Simulation summary

* InP₂Se₃Y₆ (No. 12): r²SCAN interband ε_2 averaged over 800–2500 nm 15
* Ba₂BiO₆Ru (No. 225): HSE calculated E_g^dir 1.52 eV
* Ca₆Ge₂NO (No. 225): r²SCAN ε_2^inter(0.5 eV) 7.8, ε_2^inter(0.75 eV) 3.7, ε_2^inter(1 eV) 2.6, ε_2^inter(1.25 eV) 2.0, ε_2^inter(1.5 eV) 1.1, ε_2^inter(2 eV) 1.7
* La₃Ni₄Sn₂ (No. 12): r²SCAN ε_1 at 633 nm 0.00, imaginary part of the relative permittivity at 633 nm 21
* Rh₆Ti₅V (No. 71): r²SCAN average Bader volume per Ti atom 9.4 Å^3, average Bader volume per V atom 11.3 Å^3, average Bader volume per Rh atom 19.5 Å^3
* Nb2CrSi2 (P4/mbm): r²SCAN ε_1 at 633 nm 4.6, imaginary part of the relative permittivity at 633 nm 24
* HgRb₂Se₄Zn₂ (No. 12): r²SCAN+rVV10 electron effective mass m_e* along the b direction 0.24 m0, conduction-band effective mass at 9° from the c axis 0.30 m0, conduction-band effective mass 9° off the bc-plane normal 0.43 m0
* Li3NdBi2 (P-3m1): r²SCAN maximum ρλ over the transport axes 740 ×10⁻¹⁶ Ω m²
* FeAuBr5 (C2/c): HSE magnitude of the largest Fe magnetic moment within atomic spheres 3.87 μ_B, magnitude of the largest Au magnetic moment within atomic spheres 0.18 μ_B, magnitude of the largest Br magnetic moment within atomic spheres 0.16 μ_B
* ScCoPtIn (F-43m): r²SCAN D(E_F) 0.27 per eV per atom
* BiO₄Pm (No. 15): r²SCAN Bi-site V_zz -18.2 ×10²¹ V/m², asymmetry parameter η of the Bi EFG tensor 0.12, Bi quadrupolar coupling constant C_Q (absolute value) 186 MHz, position of the highest-frequency peak in the bismuth NQR spectrum 30.9 MHz
* CuIrMg₃RhY₃ (No. 174): r²SCAN volume 20.7 Å3/atom
* LaAuIn3 (I4mm): r²SCAN volume 25.5 Å3/atom
* ordered Zr₀.₅Ti₀.₅ (No. 51): r²SCAN volume-specific absorption cross-section σ_abs/V of a small sphere in H₂O (400–700 nm) 12 μm²/μm³, volume-specific absorption cross-section σ_abs/V of a small sphere in H₂O (700–1350 nm) 3.9 μm²/μm³
* NaCa2LaSe4 (P2/m): r²SCAN+rVV10 shifted to the HSE06 gap n(589 nm) at 40° from the a axis 2.45, n (E ∥ b, λ = 589 nm) 2.47, refractive index at 589 nm at 21° to the c axis 2.54
* Nb₂Rh₉V (No. 123): r²SCAN smallest rhodium–rhodium separation d_min 2.66 angstrom, first-neighbor distance r(V–Rh) 2.66 angstrom, first-neighbor distance r(Nb–Rh) 2.71 angstrom
* Hf₂MoPt (No. 225): r²SCAN D(E_F) with spin-orbit interaction 0.31 per eV per atom
* ordered Mg₀.₅Hg₀.₅Te (No. 122): r²SCAN+rVV10 ab-plane effective electron mass 0.13 m0, electron effective mass m_e* along the c direction 0.14 m0
* CoLa₂O₆Pd (No. 148): r²SCAN+U m* of holes parallel to the (001) plane 1.7 m0, c-axis hole effective mass 2.1 m0
* ScAu2Sb (P4/mmm): r²SCAN ε_2^inter(3 eV) 13, ε_2^inter(5 eV) 6.7
* Bi2CoTiO6 (R3): r²SCAN+U energy above hull (E_hull) 22 meV atom⁻¹, density ρ 8.11 g/cc, spin-orbit-corrected formation energy per atom -1.834 eV atom⁻¹
* iron mononitride (No. 216): r²SCAN energy above hull (E_hull) 0.0 meV atom⁻¹, cohesive energy E_c 4.88 eV atom⁻¹, density ρ 5.30 g/cc
* Pd₂ZnZr₃ (No. 99): r²SCAN bulk elastic modulus 130 GPa
* Al₂PdY₆ (No. 136): r²SCAN Y-4d N(E_F) per eV per Y atom 0.89, Pd-4d N(E_F) per eV per Pd atom 0.18, Al-3p N(E_F) per eV per Al atom 0.30
* Mn₂RuSn (No. 119), 119Sn Mössbauer spectrum: r²SCAN Sn isomer shift δ (vs. CaSnO₃ or SnO₂) 1.39 mm/s, quadrupole splitting ΔE_Q of Sn 0.31 mm/s, Sn-site V_zz -3.78 ×10²¹ V/m², asymmetry parameter η of the Sn EFG tensor 0.00
* CuLaSTe (No. 166): r²SCAN+rVV10 energy separation between the two highest valence bands 0.00 eV
* Fe₅Ti₆W (No. 71): r²SCAN size of the spin moment per titanium atom with spin-orbit interaction included 0.72 μ_B, size of the spin moment per tungsten atom with spin-orbit interaction included 0.41 μ_B, total spin moment M_spin with spin–orbit coupling (SOC) 3.35 μB per formula unit
* KO₃PdSm (No. 12): r²SCAN bulk elastic modulus 85 GPa
* Fe₃Hf₂Mn (No. 166): r²SCAN (remark: metallic, and in good metals electrons carry most of the heat) Pugh's ratio B/G 1.63, longitudinal sound velocity 4.97 km s⁻¹, sound velocity v_T (shear mode) 2.89 km s⁻¹, mean sound velocity v_m 3.20 km s⁻¹, Debye temperature θ_D 390 K, κ_L,min 1.0 W/m·K
* Ag₃Au₂Ba₃ (No. 63): r²SCAN smallest silver–silver separation d_min 2.75 angstrom, first-neighbor distance r(Ag–Au) 2.81 angstrom, first-neighbor distance r(Ba–Au) 3.43 angstrom
* Cl₈Cs₂Sr₃ (No. 12): r²SCAN+rVV10 calculated E_g^dir 5.86 eV
* GeIr₂KP (No. 107): r²SCAN first-neighbor distance r(Ir–P) 2.31 angstrom, first-neighbor distance r(Ir–Ge) 2.48 angstrom, first-neighbor distance r(K–P) 3.46 angstrom